First-principles data

CH₃CHCH₃* decomposition to CH₃CCH₃* + H* on the Si termination of C49-TiSi₂(021) in the a < c < b cell setting was studied in r2SCAN+rVV10//rev-vdW-DF2 (remark: not checked against measurements), where its reaction energy with each species adsorbed separately equals 0.63 eV.

c-[C(CHCH₂)CHCHCHCHCH]* + O* → c-[C(CHCH)CHCHCHCHCH]* + OH* on Mo(111) was studied in r2SCAN+rVV10//rev-vdW-DF2 (remark: not checked against measurements), where its reaction energy with each species adsorbed separately equals 0.57 eV.

The etch step CCl4(g) → CCl2 (on 2 Ni) + 2 Cl (each on 1 Si), where the CCl2 is held only through its Cl, with no bond from its C to the surface (CCl4 breaking its C-Cl bond) on bare NiSi(010) surface, indexed in Pnma with b as the shortest axis (1.13 nm² supercell) was studied in RPBE//r2SCAN+rVV10 (remark: not checked against measurements; a far lower form of the product probably exists; a structure isn't fully relaxed; the surface is metastable, as it has a lower form), where its reaction energy from the separated reactants to the product equals -0.85 eV.

the reaction Ta((CH3)3CN)* → Ta* + (CH3)3CN* on Al-terminated Al3Ta(110) was studied in r2SCAN+rVV10//rev-vdW-DF2 (remark: this method puts whole depositions too far uphill), where its reaction energy with each species adsorbed separately equals 0.84 eV.